Computed values

Task: estimate the LAK on r2SCAN geometries result for an O atom (bonded to 1 In, 1 Ga and 2 Zn; 2.81 Å from the defect) at an O vacancy holding one H (charge +1; as H on metal; the missing O was bonded to 1 In, 2 Ga and 1 Zn; nearest metals Ga at 2.0 Å, Ga at 2.0 Å, Zn at 2.1 Å, In at 2.4 Å and Zn at 3.7 Å) in amorphous InGaZnO4 of low density (5.24 g/cm³) (remark: such values missed their lab check; a learned potential made the glass; the structure isn't a minimum in HSE06).
Answer: ¹⁷O QCC (C_Q) -3.19 MHz